Computed values

When a sheet of Cu2Sb2Se5 (-2% biaxial strain in its plane) is calculated with GGA-PBE, the density of states within about 0.2 eV of the Fermi energy is 0.592 states/eV per atom, the ΔE vs. the undeformed cell is 5.926 meV per atom and the mean in-plane 2D stress (positive = tensile) is -3.181 N/m.

We ran vdW-DF-cx on PtSi [Pmmn] (at 8 GPa) and found that its density of states within about 0.2 eV of the Fermi energy is 0.124 states/eV per atom.

When Be2RuPt [P4/mmm] (at 2 GPa) is calculated with GGA-PBEsol, the density of states within about 0.2 eV of the Fermi energy is 0.586 states/eV per atom and the avg. Fermi velocity vF is 5.001 10⁵ m/s.

When K4PBr [#166] is calculated with PW91 (remark: doubtful), the density of states within about 0.2 eV of the Fermi energy is 0.117 states/eV per atom.

We ran LDA on ZrTiVN3 [P3m1] (-0.8% uniaxial strain along [1-100]) and found that its density of states within about 0.2 eV of the Fermi energy is 0.508 states/eV per atom.

We ran GGA-PBE on ordered Zr0.5Ti0.5N [#166] (at 5 GPa) and found that its density of states within about 0.2 eV of the Fermi energy is 0.399 states/eV per atom.

When CaScGa8 [#12] (+0.75% shear strain between [001] and [010]) is calculated with GGA-PBE (remark: doubtful), the density of states within about 0.2 eV of the Fermi energy is 0.409 states/eV per atom.

We ran WC on W5Co [Cmmm] and found that its density of states within about 0.2 eV of the Fermi energy is 0.896 states/eV per atom, its spin polarisation near the Fermi level is -18.17 % and its largest atomic spin magnetic moment is 1.276 μB.

We ran GGA-PBEsol on YSi2 (yttrium disilicide) [#191] (+3% biaxial strain in the (0001) plane, other dimensions held) and found that its density of states within about 0.2 eV of the Fermi energy is 0.595 states/eV per atom, its ΔE vs. the undeformed cell is 22.54 meV per atom and its mean in-plane stress (negative in compression) is 6.217 GPa.

We ran GGA-PBE on Ni2AsBi [P-6m2] (-0.75% biaxial strain in the (0001) plane) and found that its density of states within about 0.2 eV of the Fermi energy is 0.597 states/eV per atom and its avg. Fermi velocity vF is 5.589 10⁵ m/s.

We ran PBE+D3(BJ) on GaAlNAs [Pmm2] (remark: doubtful) and found that its density of states within about 0.2 eV of the Fermi energy is 0.164 states/eV per atom.

We ran GGA-PBEsol on Al2B2N3As [#156] (on the lattice of Al2B2N3P) and found that its density of states within about 0.2 eV of the Fermi energy is 0.061 states/eV per atom.